Simulation summary

At the rev-vdW-DF2 level, Cp adsorbed on Ir(111) precovered with 3.9 N per nm² (1.03 nm² cell) shows a shortest adsorbate-to-substrate C–Ir bond distance of 2.14 Å and a max. C-C bond length (adsorbate) of 1.49 Å.

According to HSE06, Sn incorporated on the Si sublattice complexed with S incorporated on the O sublattice (Sn_Si–S_O) in quartz (SiO2) (space group P3221) (in its lowest form at each charge) (remark: the supercell may bias an open shell's anisotropy; not checked against measurements) has a lowest of the three principal elastic dipole components, charge +1, Fermi level pinned to the VBM (positive = lattice dilation) of -0.2 eV, a middle principal elastic dipole moment at charge +1, Fermi level at VBM (sign convention: positive expands the crystal) of 4.3 eV and a largest principal elastic dipole component, q = +1, Fermi level referenced to and set at the VBM (positive sign for lattice dilation) of 9.5 eV.

At the r2SCAN with a full core hole level, an O atom (of a hydroxyl; neighbours Zn at 1.97 Å (which has 4 O), Ga at 2.21 Å (5 O), In at 2.25 Å (6 O); H at 0.968 Å; 0.97 Å from the defect) at interstitial H (charge +1; as a hydroxyl; nearest metals Zn at 2.5 Å, Ga at 2.7 Å, In at 2.8 Å, Zn at 2.9 Å and Zn at 3.0 Å) in low-density amorphous InGaZnO4 (5.53 g/cm³) (remark: such values missed their lab check; a learned potential made the glass) shows a shift in the O K-edge absorption threshold with respect to the same atom without the defect of 2.07 eV and an O K-edge XAS spectral centroid relative to that of the same atom in the absence of the defect of 0.65 eV.

At the PBEsol on r2SCAN geometries level, W-site Re in amorphous W4N (mean over sites) (remark: not checked against measurements; a learned potential made the glass; some hops differ from the host atom's; sites were chosen for an easy hop of the host's atom) shows an energy gained on bringing a W vacancy from far away to a neighbouring site of -0.05 eV and a vacancy-assisted diffusion activation energy measured from the W self-diffusion value (difference of migration barriers, less the binding to the vacancy) of 0.31 eV.

According to LC-ωPBE-D3(BJ)/SMD//B3LYP-D4 with no outer waters, the aqueous conversion of [TeF3(OH)] (seesaw, singlet) to [TeF3(OH)(H2O)2] (pentagonal pyramidal, singlet) (balanced by liquid water) (remark: not checked against measurements) has a Gibbs energy change under standard-state conditions at 25 °C of 31.2 kJ/mol.

At the HSE06 ΔSCF on r2SCAN+rVV10 geometries level, a Cl atom (bonded to Ta, and to 2 Hf of the surface) of intact adsorbed TaCl5 on clean m-HfO2(001) (coverage 0.95 per nm²) (remark: its lab check passed, but had no case like this; the surface is metastable, as it has a lower form; at best metastable, as a reacted form is lower) shows a Cl 2p3/2 binding energy (referenced to the vacuum level of the adsorbate-free surface, calibrated to one measured line) of 205.14 eV.

At the DD-PBE0 on HSE06 geometries level, Y incorporated on the Zr sublattice complexed with F incorporated on the O sublattice (Y_Zr–F_O) in monoclinic ZrO2 (space group P21/c) (charge -1, spin 1/2, on the O site with 3 Zr at a mean 2.09 Å, about C1 symmetry, nucleus: Zr with 7 O at 2.06 to 2.25 Å, 3.4 Å from the atom with the most spin) (remark: hardly checked against measurements for such a metal; the orbital term is left out, and may be large; the isotropic part lacks core polarization) shows a b(⁹¹Zr) (axial hf coupling, A∥ = a + 2b) of 1.25 MHz.

At the r2SCAN with half a core hole level, the mean spectrum of 8 random O atoms in a-In-Zn-O (cation ratio In:Zn = 5:1) (defect-free, quenched sample 5, 1 eV broadening, energy scale calibrated to ZnO's measured peak) (remark: such values missed their lab check; a learned potential made the glass) shows a rising-edge energy at 0.25 Mb in the O K-edge absorption spectrum of 531.23 eV, a normalized first moment of the O K-edge XAS spectrum over 528–548 eV of 538.42 eV, a X-ray absorption peak energy E_p (O K edge, 1st of 2 peaks) of 533.9 eV and an energy of the 2nd of 2 maxima in the oxygen K-edge X-ray absorption spectrum of 539.3 eV.

According to HSE06-D3(BJ)//r2SCAN+rVV10, the reaction O-H* + O-Ti(OtBu)3* → (O)2Ti(OtBu)2* + tBuOH (later ligand exchange; following O-H* + Ti(OtBu)4 → O-Ti(OtBu)3* + tBuOH; the grafted Ti is bonded to one O and one OH of the surface) on hydroxylated anatase TiO2(001) with 4.7×10¹⁴ cm⁻² terminal OH groups (1.28 nm² cell) (remark: r2SCAN+rVV10 missed its lab check on barriers) has a forward activation energy of 0.20 eV and a reverse activation energy from the adsorbed products of 0.06 eV.

According to r2SCAN+rVV10, the reaction AlHMe2 → AlMe2* + H* (dissociative adsorption) on uncovered Ru(0001) surface (1.01 nm² cell) (remark: other bonds change too) has a ΔE_ZPE of the product state, referenced to the separated reactants of -0.02 eV.

At the HSE06 level, oxygen vacancy with incorporated hydrogen near the interface between amorphous Al2O3 and the amorphous InGaZnO4 beneath it (1.2 Å into the amorphous Al2O3 from interface 1) (remark: one site in one model; the defect moves or rebonds away from this site; a lower structure may be missing; the passivant doesn't stay bonded at the defect; includes a wider rearrangement of the stack; its depth differs with its charge; not checked against measurements) shows a hydrogen binding energy (positive when bound, relative to the free atom) for a charge-conserving reaction at q = +2 of 1.10 eV and a hydrogen binding energy (positive when bound, relative to the free atom) for E_F at the bottom of the conduction band of amorphous InGaZnO4 of 2.73 eV.

At the r2SCAN+rVV10//rev-vdW-DF2 level, NO adsorbed on the Al/Ru-terminated RuAl(110) surface (remark: the same calculation in rev-vdW-DF2 missed its lab check; the slab's lower magnetic state isn't used) shows an adsorbate binding energy (negative = attractive) of -2.87 eV and a formation energy (gas-phase references: NH3, H2O, H2) of 1.59 eV.

At the LAK ΔSCF on r2SCAN geometries level, an O atom (neighbours Ga at 1.81 Å (which has 4 O), Zn at 1.93 Å (4 O), Ga at 1.93 Å (5 O); 3.43 Å from the defect) at an O vacancy (charge +2; the missing O was bonded to 2 Ga and 1 Zn; nearest metals Ga at 1.9 Å, Ga at 2.0 Å, Zn at 2.0 Å, Zn at 3.2 Å and Ga at 3.3 Å) in a-Ga-Zn-O (cation ratio Ga:Zn = 2:1) (remark: not checked against measurements; a learned potential made the glass; includes a lasting rearrangement of the glass; without the cell's charged background, about 0.2 eV higher per unit of positive charge) shows a XPS chemical shift ΔE_b of the O 1s level relative to its mean in the defect-free film of -0.46 eV.

At the ωB97M-V/SMD//B3LYP-D4 with no outer waters level, the aqueous conversion of [Te(C2H3O2)(OH)3(H2O)] (distorted square pyramidal, singlet, ligand bound by 1 carboxyl O) to [TeO(C2H4O2)(OH)2] (seesaw, singlet, ligand bound by 1 carboxyl O, protonated at carboxyl O) (balanced by liquid water; ligand, in any protonation state: acetate) (remark: not checked against measurements) shows a Gibbs energy change under standard-state conditions at 25 °C of -2.6 kJ/mol.

According to HSE06 (relaxed in HSE06), Cl interstitial in amorphous In-Ga-O (In:Ga = 1:2) (mean over sites, Fermi level at the conduction band minimum, against ½Cl2) (remark: a learned potential made the glass; not checked against measurements) has a defect formation energy, q = -1 of -0.60 eV.

According to HSE06 on r2SCAN geometries, a Ga atom (bonded to 5 O at 1.91 to 2.17 Å) in a-In-Ga-O (cation ratio In:Ga = 1:5) (defect-free, quenched sample 8) (remark: such values missed their lab check; a learned potential made the glass) has a ⁷¹Ga QCC (C_Q) of 17.1 MHz.

According to LAK on r2SCAN geometries, an O atom (bonded to 4 In; 3.02 Å from the defect) at an O vacancy holding one H (charge +1; as H on metal; the missing O was bonded to 4 In; nearest metals In at 2.2 Å, In at 2.4 Å, In at 2.6 Å, In at 2.7 Å and Ga at 2.9 Å) in amorphous In-Ga oxide (In:Ga = 3:1) (remark: such values missed their lab check; a learned potential made the glass) has an oxygen-17 quadrupolar coupling C_Q of 3.13 MHz.

At the HSE06 ΔSCF on r2SCAN+rVV10 geometries level, a C atom (bonded to 3 H and C; C-C 1.51 Å) of intact adsorbed acetylacetone (enol) on (2×1)-reconstructed bare diamond(100) surface with unbuckled dimers (coverage 0.99 per nm²) (remark: not checked against measurements; at best metastable, as a reacted form is lower) shows a shift in carbon 1s binding energy from that of carbon bonded to 3 H and one C and lying 1.50 Å from its heavy neighbour in gaseous acetylacetone (Hacac) of -1.23 eV.

At the r²SCAN level, the P63mc phase of AlN incorporating 3.0×10²¹ Te atoms per cm³ in place of 6.25% of its N atoms (periodic array of neutral dopants, at the undoped r2SCAN lattice) (remark: not checked against measurements; the structure may be peculiar to so small a cell) shows an average relative change in lattice parameter for an unconstrained cell of 2.576 %, a (c − c₀)/c₀ expected on cell optimisation of 2.698 %, a strain normal to the c axis if the cell were allowed to relax of 2.515 %, a solute lattice expansion coefficient (linear strain per solute number density) of 8.58 Å^3 and a theoretical band gap change due to dopant-induced lattice strain alone of -0.698 eV.

At the r²SCAN level, an O atom (bonded to 2 In, 1 Ga and 1 Zn at 1.91 to 2.24 Å) in non-crystalline In–Ga–Zn oxide with [In]:[Ga]:[Zn] = 1:4:1 (defect-free, quenched sample 7) (remark: such values missed their lab check; a learned potential made the glass) shows an oxygen-17 quadrupolar coupling C_Q of -2.32 MHz and an electric field gradient asymmetry parameter of 0.60.

At the r²SCAN level, an H on metal at an O vacancy holding one H (charge -1; with two electrons trapped on metals) in non-crystalline In–Ga–Zn oxide with [In]:[Ga]:[Zn] = 3:1:2 (remark: such values missed their lab check, which had only other elements; a learned potential made the glass; most sites may ionize in a larger cell; some sites aren't minima in HSE06; some sites include a lasting rearrangement of the glass; most sites are probably less stable than at charge +1) shows an avg. absolute ²H QCC (C_Q, 22 sites) of 0.057 MHz, a magnitude of the ²H NQCC C_Q, lowest of 22 sites of 0.037 MHz, a highest absolute value of C_Q(²H) across 22 sites of 0.087 MHz, a 1σ spread in the magnitude of C_Q(²H) across 22 sites of 0.015 MHz, a mean magnitude of the nuclear quadrupole coupling constant C_Q of ²H over the 5 sites bonded to 2 In of 0.053 MHz and a ²H NQCC magnitude abs(C_Q), averaged over the 6 sites where it is bonded to 1 In and 1 Zn of 0.060 MHz.

At the LC-ωPBE-D3(BJ)/SMD//B3LYP-D4 with no outer waters and a literature proton hydration energy level, the aqueous reaction [Sr(H3SiO4)(H2O)6]+ + H2O ⇄ [Sr(H3SiO4)(OH)(H2O)6] + H+ (ligand, in any protonation state: silicate) (remark: the same calculation in ωB97M-V/SMD missed its lab check; the method's mean absolute error on like measurements is 4.1 log units) shows an ionisation constant pKa at 25 °C of 17.9.

According to r²SCAN, β-Ga2O3 (C2/m) with substitutional Bi_Ga at a concentration of 1.6×10²¹ cm⁻³ (4.17% of Ga sites) (periodic array of neutral dopants, site beside 6 O, at the undoped r2SCAN lattice, site symmetry m, no spin-orbit coupling) (remark: not checked against measurements) has a theoretical average in-gap impurity band energy relative to the VBM of 1.35 eV, a theoretical onset of the in-gap impurity band (VBM set to zero) of 1.11 eV, a theoretical top of the impurity band in the band gap, measured from the valence band maximum of 1.42 eV, an electron occupancy of the impurity band in the bandgap of 100 %, a degree of localisation on Bi of the impurity band in the gap of 28 % and a projection of the in-gap impurity band onto the atoms adjacent to Bi of 59 %.

At the r2SCAN+rVV10 level, the band of the N-H stretch of hydrogen-bonded NH bonded to two Si (one mode per cell) at the reacting site after the step N-H* + B2H6 → N-B2H5* + H2 on β-Si3N4(0001) (NH2: 6.0 nm⁻², NH: 6.0 nm⁻²) (1.5 nm² cell) (remark: the product may have lower forms) shows an avg. bond length (stretching bonds) of 1.026 Å, an axial component of the bond's Cartesian interatomic force constant of 36.3 eV/Å² and a hydrogen-to-nitrogen distance in the hydrogen bond of 2.14 Å.

According to LAK on r2SCAN geometries, an H atom (neighbours Ga at 1.54 Å (which has 3 O); nearest O at 2.37 and 2.38 Å) at an O vacancy with one H 3.4 Å away (charge -1; as H on metal; the missing O was bonded to 2 In, 1 Ga and 1 Zn; the metals nearest to the vacant site are In at 1.9 Å, In at 1.9 Å, In at 2.5 Å, Zn at 2.5 Å and Ga at 3.3 Å) in non-crystalline In–Ga–Zn oxide with [In]:[Ga]:[Zn] = 3:1:1 (remark: such values missed their lab check, which had only other elements; a learned potential made the glass; metals trap two of the electrons, and in HSE06 such forms are almost never as stable as charge +1) has a nuclear quadrupole coupling constant C_Q of ²H of 0.083 MHz and an electric field gradient asymmetry parameter of 0.10.

According to HSE06, O interstitial near SiO2 on both polar faces of Al0.25Ga0.75N (0.3 Å into the amorphous SiO2 from interface 2, the N face, (000-1), of Al0.25Ga0.75N against SiO2, bonded to 1 Ga + 1 O + 1 Si at charge +2, bonded to 1 Ga + 1 Si at charge -2) (remark: one site in one model; one charge is only metastable; the defect moves or rebonds away from this site; this method missed its lab check; includes rebonding) has a vertical CTL from q = +2 to q = +1 with respect to the Al0.25Ga0.75N VBM of 3.93 eV, an E_relax after vertical transition (+2 → +1) of 4.27 eV and a configuration coordinate displacement ΔQ for the +2/+1 transition of 4.6 amu^½ Å.

At the PBEsol with a finer k-mesh on r2SCAN+rVV10 geometries level, a zero-bias MIM junction of FE Hf0.5Zr0.5O2(111) (Pca2_1) with Ru(0001) on both sides (6 cation planes thick, ordered alloy, hcp Ru strained to fit the film, abrupt single-domain model, polarization counted from cubic fluorite, with In in place of all the outermost cations and 1/2 O removed for each outermost cation at its top interface, polarized away from the top interface) (remark: the same calculation in HSE06 missed its lab check) shows an n-type SBH (polarization away from the interface) of 2.38 eV, an electron barrier height for polarization directed toward the interface of 1.72 eV, a Schottky barrier for holes Φ_Bp (P away from the contact) of 1.59 eV and a p-type Schottky barrier with polarisation pointing towards the interface of 2.25 eV.

At the HISS level, Ni incorporated on the La sublattice (Ni_La) in A-La2O3 (net spin 4 μB at charge +1 and 3 μB at charge 0) (remark: the same atoms are lower as another defect; such values missed their lab check) shows a PL band width W(0 K) for electron capture by the +1 state of 0.48 eV.

According to r2SCAN+rVV10 on r2SCAN geometries, one impact of a neutral 25 eV Ar atom on H-terminated 4H-SiC(0001) with one H bonded to every topmost Si (incident along the normal, aimed at a point 0.1 Å from the highest Si atom, on a line that passes 0.10 Å from H 1.5 Å above the top and 0.10 Å from Si at the top, slab at 0 K, at the moment of the greatest force on the projectile) (remark: not checked against measurements; one trajectory, not a mean) has a P.E. w.r.t. the resting slab and a non-interacting projectile of 7.95 eV.

According to r2SCAN+rVV10, the etch step (*Ge)(*GeH)2Ge(OCH3) + HCl(g) → (*Ge)(*GeH)GeCl(OCH3) + *GeH2 (HCl breaking the Ge-Ge chain bond) on slab of Ge(110) whose top-layer atoms are each capped with one H (1.36 nm² cell) (remark: not checked against measurements) has an adsorption energy E_ads before reaction (negative = exothermic) of -0.38 eV and an energy of reaction (infinitely separated reactants to product) of 0.48 eV.

At the transition-state theory on HSE06-D3(BJ)//r2SCAN+rVV10 level, the reaction AlMe3 → AlMe2* + Me* (dissociative adsorption) on clean (110) surface of InP (1.47 nm² cell) (remark: r2SCAN+rVV10 missed its lab check on barriers) shows a log k (base 10, s⁻¹) referenced to the adsorbed state, T = 100 °C of 7.5, a log k (base 10, s⁻¹) referenced to the adsorbed state, T = 200 °C of 8.7, a log k (base 10, s⁻¹) referenced to the adsorbed state, T = 300 °C of 9.5 and a log k (base 10, s⁻¹) referenced to the adsorbed state, T = 400 °C of 10.1.

At the ωB97M-V//r2SCAN+rVV10 level, the ligand transfer F* + Al(C2H5)3 → C2H5* + AlF(C2H5)2, which hands C2H5 to a top Al atom (originally bonded to 6 F) on α-AlF3(01-12) at its sixfold site (1.92 nm² cell) (remark: not checked against measurements; the product has a lower form) shows a reaction energy ΔE = E(separated products) − E(separated reactants) of 0.86 eV and a ΔE_des of the gaseous product of 2.36 eV.